Calculated properties

PET-OMat-S (machine-learned potential) gives monoclinic ordered In0.5Ga0.25Al0.25N (Cm) (+1.5% uniaxial strain along [100], other dimensions held) an elastic strain energy of 2.869 meV/atom and a uniaxial stress (+ tensile, − compressive) of 4.475 GPa.
PBEsol predicts that rhombohedral CsTe2O6 (R-3m) (+2% biaxial strain in the (11-20) plane, other dimensions held) has an elastic strain energy of 9.954 meV/atom and an avg. in-plane stress (+ = tension) of 4.823 GPa.
PBE predicts that monoclinic HfSn3O8 (P2/m) (+1.2% biaxial strain in the (001) plane) has a calculated bandgap of 0.99 eV.
WC predicts that ilmenite-type MgSnO3 (R-3) (-1.5% biaxial strain in the (0001) plane) has a mean atomic volume of 11.4 A^3/atom.
PBEsol gives monoclinic Y4BiAsO4 (C2/m) (-3% uniaxial strain along [010]) a calculated bandgap of 0.00 eV.
MACE-MPA-0 (machine-learned potential) gives PbZnSSe (P3m1) an elastic tensor component C11 of 61.53 GPa, an elastic tensor component C12 of 25.30 GPa, an elastic tensor component C13 of 13.10 GPa, an elastic tensor component C33 of 33.92 GPa and an elastic tensor component C44 of -8.88 GPa.
r²SCAN gives trigonal ordered Sc0.25In0.25Al0.5N (P3m1) (at 4.5 GPa) (remark: without LO-TO splitting) a top zone-centre optical mode of 798 cm⁻¹.
PBEsol predicts that L1₂-ordered Pt3Ag has a crystal density of 18.82 g/cc, a mean NN distance of 2.786 Å, an a of 3.940 Å and an average distance from the Ag site to its 12 nearest neighbors of 2.786 Å. When it is measured, a = 3.88 Å (γ, L1_2 (AuCu3 type), composition approximate).